[rev-vdW-DF2] hydroxylated hexagonal La2O3(0001) with 10.0 × 10¹⁴ OH per cm², band of the bend of OH bonded to two La (mixed with the bend of OH bonded to three La; the 3rd highest in wavenumber of 3 such; one mode per cell) at the reacting site before the step O-H* + HfCl4 → O-HfCl3* + HCl, slab model with a cell area of 1.2 nm² (remark: not checked against measurements; one of several forms of this termination): surface-normal component of the infrared intensity per cell = 4.3 km/mol
[r²SCAN+rVV10] β-Si3N4(0001) with 6.0 NH2/nm² and 6.0 NH/nm², band of the rock of CH3 bonded to C (mixed with the C-C stretch of CH3 bonded to C; 2 modes per cell) at the reacting site after the step N-H* + Ru(EtCp)(dmpd) → N-Ru(EtCp)* + Hdmpd (dmpd = 2,4-dimethylpentadienyl), slab model with a cell area of 1.5 nm² (remark: not checked against measurements; the product may have lower forms): surface-normal component of the infrared intensity per cell = 0.1 km/mol
[r²SCAN+rVV10] Ge(100)-(2×1)-H phase with all dimers doubly occupied as H–Ge–Ge–H, band of the skeletal bend at N bonded to two C and Hf (mixed with the skeletal bend at Hf bonded to Ge and three N; the higher in wavenumber of 2 such; one mode per cell) at the reacting site after the step Ge-H* + Hf(NEtMe)4 → Ge-Hf(NEtMe)3* + HNEtMe, slab model with a cell area of 1.3 nm² (remark: not checked against measurements; the product may have lower forms): surface-normal component of the infrared intensity per cell = 1.0 km/mol
[r²SCAN+rVV10] amorphous InGaZnO4 with 6.9 OH per nm², band of the bend of OH bonded to Ga (mixed with the rock of CH3 bonded to Si; one mode per cell) at the reacting site after the step O-H* + SiMe3(NMe2) → O-SiMe3* + HNMe2, 1.2 nm² cell (remark: not checked against measurements; one small patch, and a learned potential made the glass; the product may have lower forms): surface-normal component of the infrared intensity per cell = 1.1 km/mol
[PBEsol] bare Ru(0001), band of the symmetric C-H stretch of CH3 bonded to Al (one mode per cell) at the reacting site after the step AlMe2(OiPr) → AlMe(OiPr)* + Me*, 1.0 nm² cell (remark: not checked against measurements; the product may have lower forms): surface-normal component of the infrared intensity per cell = 5.5 km/mol
[PBEsol] bare Mo(110), band of the symmetric Mo-O stretch of O bonded to C and two Mo (mixed with the Mo-C stretch of C bonded to Co, three Mo and O; one mode per cell) at the reacting site after the step CoCp(CO)2 → Co(C5H5)(CO)* + CO*, 1.1 nm² cell (remark: not checked against measurements; the product may have lower forms): surface-normal component of the infrared intensity per cell = 1.0 km/mol
[rev-vdW-DF2] hydroxylated α-cristobalite SiO2(101) (single silanols, 4.9 OH/nm²), band of the O-H stretch of hydrogen-bonded OH bonded to Si (one mode per cell) at the reacting site before the step O-Hf(C5H5)2Cl* + H2O → O-Hf(C5H5)2(OH)* + HCl (earlier: HfCp2Cl2 binds at O-H and loses Cl as HCl), slab model with a cell area of 1.6 nm² (remark: not checked against measurements): surface-normal component of the infrared intensity per cell = 170 km/mol
[PBEsol] Si(100)-(2×1), with one H on each dimer atom, band of the symmetric C-H stretch of CH2 bonded to two C (one mode per cell) at the reacting site after the step Si-H* + Ru(EtCp)(dmpd) → Si-Ru(EtCp)* + Hdmpd (dmpd = 2,4-dimethylpentadienyl), 1.2 nm² cell (remark: not checked against measurements; the product may have lower forms): surface-normal component of the infrared intensity per cell = 10 km/mol
[r²SCAN+rVV10] hydroxylated m-HfO2(001) surface at a bridging OH coverage of 7.6 nm⁻², band of the antisymmetric Hf-O stretch of OH bonded to two Hf (mixed with the symmetric Hf-O stretch of OH bonded to two Hf; 2 modes per cell) at the reacting site before the step O-H* + HfCl4 → O-HfCl3* + HCl, slab model with a cell area of 1.1 nm² (remark: not checked against measurements; less sure, as it couples to atoms that were held): surface-normal component of the infrared intensity per cell = 8.1 km/mol
[PBEsol] pristine AlN(10-10), band of the Al-N stretch of N bonded to Al and two C (one mode per cell) at the reacting site after the step Hf(NMe2)4 → Hf(NMe2)3* + NMe2*, slab model with a cell area of 0.9 nm² (remark: not checked against measurements; the product may have lower forms; less sure, as it couples to atoms that were held; rough, from few k-points): infrared intensity per cell, sum of the two in-plane polarizations = 130 km/mol
[PBEsol] hydroxylated α-Al2O3(1-102), with 4.1 terminal OH and 4.1 bridging OH per nm², band of the bend of OH bonded to three Al (the lower in wavenumber of 2 such; 3 modes per cell) at the reacting site before the step O-H* + SiMe3(NMe2) → O-SiMe3* + HNMe2, 1.2 nm² cell (remark: not checked against measurements): surface-normal component of the infrared intensity per cell = 23 km/mol
[PBEsol] saturated GaN(10-10) with one Ga–NH2 bond per topmost Ga and one N–H bond per topmost N, band of the antisymmetric N-H stretch of weakly hydrogen-bonded NH2 bonded to Ga (one mode per cell) at the reacting site after the step N-H* + HfCl4 → N-HfCl3* + HCl, slab model with a cell area of 1.0 nm² (remark: not checked against measurements; the product may have lower forms; rough, from few k-points): infrared intensity per cell, sum of the two in-plane polarizations = 190 km/mol
[rev-vdW-DF2] bare Al(111), band of the Si-Al stretch of Al bonded to two Al, C, N and Si (one mode per cell) at the reacting site after the step SiMe3* → SiMe2* + Me* (earlier: SiMe3(NMe2) dissociates at its bond to NMe2), 1.1 nm² cell (remark: not checked against measurements; the product may have lower forms): surface-normal component of the infrared intensity per cell = 0.1 km/mol
[r²SCAN+rVV10] clean Cu(111), band of the antisymmetric deformation of CH3 bonded to N (the higher in wavenumber of 2 such; 2 modes per cell) at the reacting site after the step SiMe3(NMe2) → SiMe3* + NMe2*, slab model with a cell area of 0.9 nm² (remark: not checked against measurements; the product may have lower forms): surface-normal component of the infrared intensity per cell = 2.9 km/mol
[r²SCAN+rVV10] hydrogen-terminated Si-face 4H-SiC(0001) surface (one H on each surface Si), band of the antisymmetric C-H stretch of CH3 bonded to N (the highest in wavenumber of 3 such; 3 modes per cell) at the reacting site after the step Si-H* + Hf(NMe2)4 → Si-Hf(NMe2)3* + HNMe2, slab model with a cell area of 1.0 nm² (remark: not checked against measurements; the product may have lower forms): surface-normal component of the infrared intensity per cell = 0.1 km/mol